{"compound": "F/Mo(100) (bcc) with one F adatom per cell", "system": "159 Å² surface cell", "method": "DFT (r2SCAN)", "remark": "the bare face reconstructs in this cell", "mean Mo-F bond length between added atoms and substrate [Å]": 2.13}